First-principles data

- Sr2SnN (Cmcm): r2SCAN+rVV10 permittivity at 633 nm (ε1) 5.9, permittivity at 633 nm (ε2) 8.3
- Ca10Bi4O3 (I4/mmm): r2SCAN+rVV10 permittivity at 633 nm (ε1) 5.7, permittivity at 633 nm (ε2) 0.69
- W3P (I-42m): r²SCAN permittivity at 633 nm (ε1) -2.8, permittivity at 633 nm (ε2) 32
- rhombohedral Ba<sub>3</sub>Pd<sub>7</sub>Pt<sub>2</sub> intermetallic (R-3m): r²SCAN permittivity at 633 nm (ε1) 3.0, permittivity at 633 nm (ε2) 21
- D024 HfPd<sub>3</sub> (P6<sub>3</sub>/mmc): r²SCAN permittivity at 633 nm (ε1) 27, permittivity at 633 nm (ε2) 26
- monoclinic BaCu<sub>2</sub>Zn<sub>2</sub> intermetallic (C2/c): r²SCAN permittivity at 633 nm (ε1) -7.8, permittivity at 633 nm (ε2) 12
- rhombohedral CaAu<sub>8</sub>Sn<sub>3</sub> intermetallic (R3m): r²SCAN permittivity at 633 nm (ε1) -8.6, permittivity at 633 nm (ε2) 23
- tetragonal La<sub>3</sub>MgCu<sub>2</sub> intermetallic (P4/mmm): r²SCAN permittivity at 633 nm (ε1) -6.3, permittivity at 633 nm (ε2) 16
- trigonal barium lead protactinium oxide (Ba<sub>3</sub>Pb<sub>2</sub>PaO<sub>9</sub>) (P-3m1): r²SCAN permittivity at 633 nm (ε1) 4.7, permittivity at 633 nm (ε2) 1.2
- Rh7In (Fm-3m): r²SCAN permittivity at 633 nm (ε1) -29, permittivity at 633 nm (ε2) 21
- NbV2Mn3 (P4/mmm): r²SCAN permittivity at 633 nm (ε1) 1.7, permittivity at 633 nm (ε2) 31
- Sr3Rh2Ga9 (Immm): r²SCAN permittivity at 633 nm (ε1) -2.0, permittivity at 633 nm (ε2) 20
- trigonal SrAl<sub>2</sub>Sn<sub>2</sub> intermetallic (P-3m1): r²SCAN permittivity at 633 nm (ε1) 20, permittivity at 633 nm (ε2) 16
- orthorhombic TaV<sub>6</sub>W<sub>5</sub> intermetallic (Immm): r²SCAN permittivity at 633 nm (ε1) 3.2, permittivity at 633 nm (ε2) 24
- orthorhombic Sr<sub>2</sub>Pd<sub>5</sub>Pt<sub>5</sub> intermetallic (Pmmm): r²SCAN permittivity at 633 nm (ε1) -9.8, permittivity at 633 nm (ε2) 21
- tetragonal ScZrPd<sub>14</sub> intermetallic (P4/mmm): r²SCAN permittivity at 633 nm (ε1) 3.7, permittivity at 633 nm (ε2) 23
- tetragonal SrRu<sub>2</sub>GeP (I4mm): r²SCAN permittivity at 633 nm (ε1) 5.3, permittivity at 633 nm (ε2) 12
- orthorhombic Mg<sub>5</sub>In<sub>6</sub>Ga intermetallic (Immm): r²SCAN permittivity at 633 nm (ε1) -37, permittivity at 633 nm (ε2) 23
- tetragonal CaNi<sub>2</sub>GeP (I4mm): r²SCAN permittivity at 633 nm (ε1) 1.9, permittivity at 633 nm (ε2) 8.6
- tetragonal neptunium cobalt beryllium phosphide (NpCoBeP<sub>2</sub>) (I-4m2): r²SCAN permittivity at 633 nm (ε1) 1.2, permittivity at 633 nm (ε2) 18
- Y5IrPd2 (Pbam): r²SCAN permittivity at 633 nm (ε1) -4.6, permittivity at 633 nm (ε2) 15
- rhombohedral yttrium scandium zirconium nitride (YSc<sub>2</sub>ZrN<sub>4</sub>) (R3m): r²SCAN permittivity at 633 nm (ε1) 1.7, permittivity at 633 nm (ε2) 0.54
- Sc2BiP (R-3m): r²SCAN permittivity at 633 nm (ε1) 11, permittivity at 633 nm (ε2) 13
- orthorhombic Ti<sub>2</sub>Co<sub>3</sub>Pt<sub>3</sub> intermetallic (Pmmm): r²SCAN permittivity at 633 nm (ε1) 10, permittivity at 633 nm (ε2) 54